Calculated properties

We ran revPBE on GdCd4O(BO3)3 (Cm, monoclinic) and found that its local spin moment on Gd is 6.79 μB.
We ran LAK on CsGdHgSe3 (Cmcm, orthorhombic) and found that its local spin moment on Gd is 7.01 μB.
When BaGd2ZnO5 (Pnma, orthorhombic) is calculated with PBE0, the local spin moment on Gd is 6.88 μB.
When GdScO3 (Pnma, orthorhombic) is calculated with GGA-PBE, the local spin moment on Gd is 6.79 μB.
When GdFeO3 perovskite is calculated with vdW-DF3-opt2, the local spin moment on Gd is 6.78 μB and the local spin moment on Fe is 3.48 μB.
When scheelite LiGdF4 is calculated with r2SCAN+D4, the local spin moment on Gd is 6.87 μB.
When GdMnO3 (Pnma, orthorhombic) is calculated with PBE+U, the local spin moment on Gd is 6.79 μB and the local spin moment on Mn is 3.39 μB.
When GdRh2Si2 (I4/mmm, tetragonal) is calculated with GGA-PBE, the local spin moment on Gd is 7.02 μB.
When Ba3Gd2P4S16 (Pbcn, orthorhombic) is calculated with r²SCAN, the local spin moment on Gd is 6.97 μB.
We ran HSEsol on green phase BaGd2CuO5 and found that its local spin moment on Gd is 6.87 μB and its local spin moment on Cu is 0.70 μB.
We ran GGA-PBEsol on GdC2 (I4/mmm) and found that its local spin moment on Gd is 6.80 μB.
When GdPt (Pnma, orthorhombic) is calculated with GGA-PBE, the local spin moment on Gd is 6.95 μB.
When GdRh2 (Fd-3m, cubic) is calculated with optB88-vdW, the local spin moment on Gd is 6.97 μB.